[MACE-MPA-0 (machine-learned potential)] NiCr₂Te₄ in C2/m: frequency of the lowest Γ-point optical mode (negative values denote imaginary frequencies) = 63.42 1/cm
[PW91] MnP-type PtSi: density of states within about 0.2 eV of the Fermi energy = 0.233 states/eV per atom